Calculated properties

Ge<sub>2</sub>SnN<sub>4</sub> (space group R3m, rhombohedral) was studied in r²SCAN (remark: doubtful: two programs disagree under PBEsol), where its formation energy equals 0.06 eV per atom.